First-principles data

gas-phase ion-pair formation e⁻ + InH2(OEt) → InH(OEt)⁺ + H⁻ + e⁻ | B2GP-PLYP-D3(BJ)//ωB97X-D3(BJ) (remark: not checked against measurements) | thermochemical threshold at 0 K: 9.10 eV
HfO2 in the antipolar Pbca structure with a cation-site Zr doping level of 50%, unstressed, disorder represented by a single Hf16Zr16O64 quasirandom cell | r2SCAN (remark: not checked against measurements) | relative energy with respect to the ferroelectric Pca2_1 phase: -13.0 meV per formula unit
Sc–Br pair (neutral atoms, isolated), CM-frame energies, classical scattering off the repulsive wall of the lowest electronic state found | scalar-relativistic r2SCAN (remark: not checked against measurements) | cross section for momentum transfer at an energy of 100 eV: 4.12 Å² | cross section for momentum transfer at an energy of 300 eV: 2.44 Å² | cross section for momentum transfer at an energy of 1000 eV: 1.19 Å² | cross section for momentum transfer at an energy of 3000 eV: 0.587 Å²
a Si dangling bond (backed by two Si and one O) with added H near the interface of SiO2 on Si(001), 1.3 Å into the Si from interface 1 | HISS (remark: one site in one model; a lower structure may be missing; the same calculation in HSE06 missed its lab check) | passivation reaction energy ΔEr (products minus reactants, H2 molecules as the atom reservoir, EF at mid-gap of Si): -1.44 eV
amorphous In-Ga-Zn-O (In:Ga:Zn = 4:2:3), nearest metal to an H on metal at an O vacancy holding one H (charge -1; with two electrons trapped on metals) | r2SCAN ΔSCF (remark: not checked against measurements; a learned potential made the glass; most sites may ionize in a larger cell; some sites include a lasting rearrangement of the glass; most sites are probably less stable than at charge +1) | 1σ spread of the In 3d core-level binding-energy shift over 5 sites where that atom is In: 0.31 eV
amorphous SiN:H network in which H makes up 20% of the atoms (Si44N62H26 cell), reaction Si-H + CH3OH → Si-OCH3 + H2 of one molecule with one Si-H bond, r(Si–H) = 1.49 Å, one bond selected for low E_product, attacked Si CN = 1 (H) + 3 (N), leaving H CN = 1 (Si) | r2SCAN+rVV10 (remark: this method missed its lab check on reaction energies; the glass is a bond-switching model) | energy change on reaction (starting from the free gas and the empty glass, by-product lost to the gas phase, negative if energetically favoured): -1.57 eV
an O vacancy in amorphous InGaZnO4 (cooled at 3 K/ps), mean over samples, Fermi level at the conduction band minimum, against ½O2 | DD-PBE0 (remark: a learned potential made the glass; not checked against measurements) | E_form (q = +2, most stable site): 2.98 eV | E_form (q = 0, most stable site): 2.66 eV
gas-phase dissociation SiF4(PMe3) → SiF4 + PMe3 | B2GP-PLYP-D3(BJ)//ωB97X-D3(BJ) (remark: not checked against measurements) | dissociation energy at 0 K: 0.18 eV
initially bare Si0.5Ge0.5(100), with buckled dimers (p(2×2)), after adsorbing 3.3 HF per nm², removal of one surface atom as GeH(g), 1.23 nm² cell | RPBE//r2SCAN+rVV10 (remark: not checked against measurements; an upper bound; one random arrangement of the alloy) | energy cost of removal at the easiest site found, with any ligands abstracted from the surface: 4.67 eV
(100) 180° DW in polar Pca21-phase ZrO2, with the tetragonal pattern reversed and the polar layers in register, strained across the polar axis by 0% along a and -1.5% along b | HSE06 on r2SCAN+rVV10 geometries (remark: not checked against measurements) | domain wall energy density: 249.8 mJ/m² | barrier for the whole domain wall to move one step, with oxygen crossing the cation plane: 29.5 mJ/m²
the reaction Ti(N(CH3)2)2(HCl)(NH)* → Ti(N(CH3)2)2(NH)* + HCl* on N/Ti-terminated TiN(100) | r2SCAN+rVV10//rev-vdW-DF2 (remark: the same calculation in rev-vdW-DF2 missed its lab check; only an estimate, as no saddle converged; a reactant or product has no intact minimum; further bonds break past the saddle) | reaction barrier measured from the adsorbed reactant: 0.30 eV
an O vacancy near the interface of amorphous HfO2 on amorphous InGa3Zn2O8, 2.6 Å into the amorphous InGa3Zn2O8 from interface 2, total charge 0, reaction: the O vacancy + H2 → 2 H on its cations | HSE06 + transition-state theory with a kT/h prefactor (remark: one path at one site in one model; the H2 is bound to the site; not checked against measurements) | log10 of the ZPE-corrected forward rate constant in s⁻¹ at 125 °C: 9.0 | log10 of the ZPE-corrected forward rate constant in s⁻¹ at 400 °C: 10.8 | log10 kr (s⁻¹, ZPE-corrected, T = 125 °C): -1.4 | log10 kr (s⁻¹, ZPE-corrected, T = 400 °C): 4.7
hydrogenated a-SiCN containing 39 atom % H (Si36N22C28H54 supercell), reaction Si-N + HCl → Si-Cl + H-N of one molecule with one Si-N bond, at one 1.77 Å bond picked as typical, with the attacked Si bonded to 1 N and 3 C, and the leaving N to 3 Si at angles of 113° and 119° to the bond, at the transition state | r2SCAN+rVV10 (remark: the glass is a bond-switching model; the highest of 2 saddles) | net Bader charge of the silicon atom under attack: 2.59 e | Bader charge on the leaving N atom: -2.00 e | AIM charge on the chlorine atom from the reactant molecule: -0.70 e | AIM charge on the hydrogen atom being transferred: 0.47 e
HfF4(100) surface, reaction Hf* + PEt3(g) → Hf(PEt3)* at a top Hf atom (originally bonded to 6 F), A = 1.52 nm² per surface cell | HSE06-D3(BJ)//r2SCAN+rVV10 (remark: not checked against measurements) | energy change on ligand uptake: -2.02 eV
free-standing h-BN monolayer with an Sb adatom | rev-vdW-DF2 (remark: such values missed their lab check) | trap level Et − Ev (0/+1): 0.05 eV | CTL (+1/0) w.r.t. vacuum: -5.92 eV | trap level Et − Ev (-1/0): 3.80 eV | CTL (0/-1) w.r.t. vacuum: -2.17 eV
wurtzite AlN co-doped with Zn (16.7% of cation sites) and Si (16.7% of cation sites), (0001) film, in-plane biaxial strain -3%, a single quasi-random Al32Zn8Si8N48 configuration | LDA (remark: not checked against measurements) | lattice constant a: 2.987 angstrom | lattice parameter c: 5.052 angstrom